crystal, space group, system, theory, remark, result, experiment
trigonal molybdenum phosphide MoP, "P3m1, #156", "neutral P_Mo center, 36-atom cell, P-rich", PW91, doubtful: it includes the strain energy of another functional's geometry, defect formation energy 2.27 eV, -
TiC, P63/mmc, "(0001) surface, 4.3 Å film", PET-OMAD-S (machine-learned potential), -, surface energy 1.82 J/m2, TiC (Fm-3m): mean surface energy = 1.19 J/m² (polycrystal)
tetragonal Cu-Pt compound CuPt, "P4/mmm, #123", -, SCAN, -, volume 13.2 Å³/atom, -
monoclinic scandium aluminum nitride Sc5AlN6, "P2/m, #10", "O_N center (site 3 of 4), 1 in 12", GGA-PBEsol, -, substitution energy -3.05 eV, -